When tetragonal Fe<sub>2</sub>TiIn (No. 123) is calculated with r2SCAN meta-GGA, the 3d-projected local density of states at the Fermi level per eV per iron atom is 0.99, the 3d-projected local density of states at the Fermi level per eV per titanium atom is 0.67, the 5s-projected local density of states at the Fermi level per eV per indium atom is 0.063 and the 5p-projected local density of states at the Fermi level per eV per indium atom is 0.24. When LiMgInBr6 (P-31c) is calculated with r2SCAN+rVV10, the ⟨V<sub>Bader</sub>⟩(Li) is 4.2 Å³, the ⟨V<sub>Bader</sub>⟩(Mg) is 5.9 Å³, the ⟨V<sub>Bader</sub>⟩(In) is 15.0 Å³ and the ⟨V<sub>Bader</sub>⟩(Br) is 35.8 Å³. We ran r2SCAN meta-GGA on orthorhombic Y<sub>2</sub>O<sub>2</sub>Te (No. 70) and found that its yttrium electric field gradient (V<sub>zz</sub>) is 12.6 ×10²¹ V/m², its asymmetry parameter η of the Y EFG tensor is 0.66, its oxygen electric field gradient (V<sub>zz</sub>) is -1.33 ×10²¹ V/m², its asymmetry parameter η of the O EFG tensor is 0.87, its magnitude of the O quadrupole coupling constant is 0.823 MHz and its highest O NQR frequency is 0.222 MHz. We ran r2SCAN meta-GGA on tetragonal Ca<sub>2</sub>MgPd<sub>4</sub>Sb<sub>3</sub> (No. 115) and found that its R(450 nm) is 35 %, its R(550 nm) is 50 %, its R(633 nm) is 52 % and its R(650 nm) is 53 %. When trigonal La<sub>3</sub>Zn<sub>2</sub>Ge (No. 164) is calculated with r2SCAN meta-GGA, the interband imaginary permittivity ε″ at 3 eV is 12 and the interband imaginary permittivity ε″ at 5 eV is 6.7. When triclinic C<sub>24</sub>H<sub>10</sub>Br<sub>2</sub>F<sub>8</sub>N<sub>4</sub> (No. 2) is calculated with r2SCAN+rVV10 shifted to the HSE06 gap, the computed absorption onset relative to the band gap is 0.15 eV, the direct absorption edge (α = 10 μm⁻¹) is 3.00 eV, the absorption coefficient at 589 nm from direct transitions is 0.00 per μm and the ideal PCE at 0.5 μm absorber thickness (direct transitions only) is 5.5 %. We ran r2SCAN+rVV10 on cubic KTaBr<sub>6</sub> (No. 216) and found that its valence-band separation E<sub>v1</sub> − E<sub>v2</sub> is 0.00 eV. We ran r2SCAN+rVV10 on Cs6Br2Cl3F (C2/m) and found that its energy above hull (E<sub>hull</sub>) is 73 meV atom⁻¹, its atomization energy per atom is 3.31 eV/atom and its mass per unit volume is 3.69 g/cm³.